Computed values

diamond (carbon), Be_{C} defect, 1×10²⁰ cm⁻³ of defects in the -2 charge state, neglecting phonon-carrier scattering by HSE06 (partly with r2SCAN force constants) + T-matrix and Boltzmann transport (remark: the same calculation in r2SCAN missed its lab check on dopants that give free carriers; from a small supercell, whose images affect the defect strongly) -> average phonon-defect scattering rate at 4 THz 0.057 ns⁻¹, average phonon-defect scattering rate at 6 THz 0.29 ns⁻¹, average phonon-defect scattering rate at 8 THz 0.96 ns⁻¹, average phonon-defect scattering rate at 12 THz 6.2 ns⁻¹, average phonon-defect scattering rate at 16 THz 43 ns⁻¹, average phonon-defect scattering rate at 24 THz 61 ns⁻¹
β-Ga2O3 [C2/m], As on Ga's site, octahedral Ga site, charge +2, no free-carrier scattering, 1e20 defects/cm³ by r2SCAN + T-matrix and Boltzmann transport (remark: this method missed its lab check on dopants that give free carriers; the defect's scattering is probably a little low; the longest shear waves are probably too slow) -> average phonon-defect scattering rate at 1 THz 0.12 ns⁻¹
rocksalt magnesia, N_{O} defect, charge state q = 0, spin S = 1/2, defect density 1×10²⁰ cm⁻³ by r2SCAN + T-matrix and Boltzmann transport (remark: this method missed its lab check; leaves out scattering by the defect's spin or reorientation; the change in the bonds probably reaches beyond the atoms calculated) -> average phonon-defect scattering rate at 2 THz 0.62 ns⁻¹, average phonon-defect scattering rate at 3 THz 3.7 ns⁻¹, average phonon-defect scattering rate at 4 THz 15 ns⁻¹, average phonon-defect scattering rate at 6 THz 78 ns⁻¹, average phonon-defect scattering rate at 8 THz 60 ns⁻¹, average phonon-defect scattering rate at 12 THz 75 ns⁻¹
zincblende aluminium phosphide, B_{P} defect, 1×10²⁰ cm⁻³ of defects in the -2 charge state, neglecting phonon-carrier scattering by r2SCAN + T-matrix and Boltzmann transport (remark: this method missed its lab check on dopants that give free carriers; the defect's scattering is probably a little low) -> average phonon-defect scattering rate at 1 THz 0.028 ns⁻¹, average phonon-defect scattering rate at 1.5 THz 0.16 ns⁻¹, average phonon-defect scattering rate at 2 THz 0.51 ns⁻¹, average phonon-defect scattering rate at 3 THz 2.4 ns⁻¹, average phonon-defect scattering rate at 4 THz 14 ns⁻¹, average phonon-defect scattering rate at 6 THz 47 ns⁻¹
wurtzite aluminum nitride [P6_3mc], Sc_{Al} defect, defect conc. 1E20/cm³, charge 0 by PBEsol (partly with r2SCAN force constants) + T-matrix and Boltzmann transport (remark: the same calculation in r2SCAN missed its lab check) -> average phonon-defect scattering rate at 2 THz 0.44 ns⁻¹, average phonon-defect scattering rate at 3 THz 3.1 ns⁻¹, average phonon-defect scattering rate at 4 THz 19 ns⁻¹, average phonon-defect scattering rate at 6 THz 140 ns⁻¹, average phonon-defect scattering rate at 8 THz 60 ns⁻¹, average phonon-defect scattering rate at 12 THz 27 ns⁻¹
bixbyite indium(III) oxide [Ia-3], Pt_{In} defect, In position of site symmetry S6, defect charge +1, defect density 1E20/cm³, electron-phonon scattering not included by PBEsol (partly with r2SCAN force constants) + T-matrix and Boltzmann transport (remark: the same calculation in r2SCAN missed its lab check on dopants that give free carriers; the defect's scattering is probably a little low) -> average phonon-defect scattering rate at 0.5 THz 0.030 ns⁻¹, average phonon-defect scattering rate at 1 THz 0.43 ns⁻¹, average phonon-defect scattering rate at 1.5 THz 1.9 ns⁻¹, average phonon-defect scattering rate at 2 THz 5.8 ns⁻¹, average phonon-defect scattering rate at 3 THz 22 ns⁻¹, average phonon-defect scattering rate at 4 THz 28 ns⁻¹
alpha-aluminum oxide [R-3c], Co_{Al} defect, defect conc. 1E20/cm³, charge 0 by r2SCAN + T-matrix and Boltzmann transport (remark: this method missed its lab check) -> average phonon-defect scattering rate at 2 THz 0.16 ns⁻¹, average phonon-defect scattering rate at 3 THz 0.88 ns⁻¹, average phonon-defect scattering rate at 4 THz 3.1 ns⁻¹, average phonon-defect scattering rate at 6 THz 21 ns⁻¹, average phonon-defect scattering rate at 8 THz 36 ns⁻¹, average phonon-defect scattering rate at 12 THz 50 ns⁻¹
4H-silicon carbide, Ru_{C} defect, 4H polytype, quasi-cubic C site, charge q = 0, defect density 1 × 10²⁰ cm⁻³ by HSE06 (partly with r2SCAN force constants) + T-matrix and Boltzmann transport (remark: the same calculation in r2SCAN missed its lab check; from a small supercell, whose images affect the defect strongly; rough, as it relaxed to another structure than r2SCAN's; that move may be an artifact of one k-point) -> average phonon-defect scattering rate at 2 THz 1.6 ns⁻¹, average phonon-defect scattering rate at 3 THz 48 ns⁻¹, average phonon-defect scattering rate at 4 THz 170 ns⁻¹, average phonon-defect scattering rate at 6 THz 140 ns⁻¹, average phonon-defect scattering rate at 8 THz 150 ns⁻¹, average phonon-defect scattering rate at 12 THz 180 ns⁻¹